Calculated properties

Calculations on BaCa3Ir2Ag2N2 (space group Fmmm) with LAK (remark: doubtful: it includes the strain energy of another functional's geometry) yield an E_mix (ref. Ba2IrAgN and Ca2IrAgN, both P4/mmm) of 58.12 meV/atom.